{"formula": "ordered AlTe0.5Se0.25S0.25", "sg": "Cm, No. 8", "xc": "PBE+D3(BJ)", "Al-site bond length averaged over the 4 nearest neighbours [angstrom]": 2.538}
{"formula": "InAlAsSb", "sg": "Pm", "xc": "r²SCAN", "Al-site bond length averaged over the 4 nearest neighbours [angstrom]": 2.606}
{"formula": "AlB3N2P2", "sg": "Cm, No. 8", "xc": "rev-vdW-DF2", "Al-site bond length averaged over the 4 nearest neighbours [angstrom]": 1.993}
{"formula": "LaAlO3", "sg": "C2/m", "xc": "PBE", "Al-site bond length averaged over the 4 nearest neighbours [angstrom]": 1.850}
{"formula": "ordered AlP0.5As0.5", "sg": "Cm, No. 8", "xc": "PBE", "Al-site bond length averaged over the 4 nearest neighbours [angstrom]": 2.432}
{"formula": "ordered Al0.75Ga0.25N", "sg": "Pm, No. 6", "xc": "PBE", "Al-site bond length averaged over the 4 nearest neighbours [angstrom]": 1.908}
{"formula": "AlGa5N6", "sg": "Cm, No. 8", "xc": "PBE", "Al-site bond length averaged over the 4 nearest neighbours [angstrom]": 1.916}
{"formula": "Al3P2As", "sg": "Cc, No. 9", "xc": "PBEsol", "Al-site bond length averaged over the 4 nearest neighbours [angstrom]": 2.399}
{"formula": "Al7P4As2Sb", "sg": "Cm", "xc": "PBEsol", "Al-site bond length averaged over the 4 nearest neighbours [angstrom]": 2.439}